DFT results

DFT (r2SCAN) run on NbGaGe [Cmcm] finished: CIELAB lightness = 76, a* = 1, b* (CIELAB color) = 2, CIELAB chroma = 2
DFT (r2SCAN) run on HfZrCSe [P-6m2] finished: CIELAB lightness = 73, a* = 4, b* (CIELAB color) = 11, CIELAB chroma = 11
DFT (r2SCAN) run on HfMo4 [C2/m] finished: CIELAB lightness = 82, a* = 0.00, b* (CIELAB color) = 1, CIELAB chroma = 1
DFT (r2SCAN) run on Pt₂AuGa₂ [P4/mbm] finished: CIELAB lightness = 79, a* = 2, b* (CIELAB color) = 0.00, CIELAB chroma = 2